1. BaMnP₂Se₈ (P-3, no. 147), (10-10) slab, 10.5 Å film: DFT (r2SCAN) E_vac − E_VBM 5.89 eV
2. ordered Cd₀.₈Zn₀.₂S (R3m, no. 160), (11-20) slab, 6.1 Å film: DFT (r2SCAN) E_vac − E_VBM 6.14 eV
3. ordered Mg₀.₂₅Zn₀.₇₅O (P2₁/m, no. 11), (010) slab, 7.5 Å film: DFT-LDA E_vac − E_VBM 5.17 eV
4. marrite (AgPbAsS₃), (001) slab, 7.2 Å film: DFT (PBEsol) E_vac − E_VBM 5.11 eV